PBEsol run on Li1 Ni1 Sb1 (space group P-3m1, No. 164) finished: V/N = 16.4 Å^3/atom
r²SCAN run on Li1 Mn1 P1 (space group P4/nmm, No. 129) finished: V/N = 16.4 Å^3/atom
r2SCAN+rVV10 run on RbLaCd3Se5 (space group P3m1) finished: CBM effective mass = 0.20 m₀
r²SCAN run on Bi2 In1 Na1 O6 (space group R3, No. 146) finished: net spin moment = 0.00 μB per atom